{"compound": "plutonium(III) oxysulfide", "space_group": "P-3m1", "system": "ε = +2.4% along [0001], all other strain components zero", "method": "DFT (r2SCAN)", "magnetic moment [μB per atom]": 2.00}
{"compound": "Nb1 Pt1 Sn1 Te6", "space_group": "R3", "system": "under biaxial strain of -2% in the (0001) plane", "method": "r2SCAN+rVV10", "volume [Å³ per atom]": 28.8}